DFT results

compound; space group; case; theory; remark; volume [A^3/atom]
AuS2Br; C222_1; -; BEEF-vdW; -; 30.1
Sc3Pb; P6_3/mmc; -; DFT-HSE06; -; 23.6
HfSn3O8; P-4m2; -0.5% [001] uniaxial strain; DFT-r2SCAN; -; 13.7
AlB4N5; I-4; -; PET-OMAD-S (machine-learned potential); -; 6.7
Mg3SnSe4; I-42m; -; DFT-r2SCAN; -; 29.0
infinite-layer LaNiO2; -; -2.4% equibiaxial strain in (001); HSEsol; doubtful; 12.3
Li2NaAuO; P4/mmm; -; SevenNet-l3i5+D3(BJ) (machine-learned potential); -; 14.3
K5AuO2S; P4/mmm; -; DFT-HSE06; -; 27.8
MnAlSi; I4mm; -; BEEF-vdW; -; 12.2
Ge6SSe4Te; P3m1; -; PET-OMat-S (machine-learned potential); -; 24.2
AgCuCo2O4; P-6m2; -; DFT-r2SCAN; -; 10.3
WIrGe; F-43m; -; DFT-HSE06; -; 17.1
CaAs2; P2_1/m; -; DFT-PBEsol; -; 22.0
Mo3WO12; Cm; -1.2% equibiaxial strain in (001); DFT-r2SCAN; -; 14.0
W2InGaO8; Imm2; -; MACE-MPA-0 (machine-learned potential); -; 12.0
AgCu5Sn2; Amm2; -; MACE-MPA-0 (machine-learned potential); -; 15.3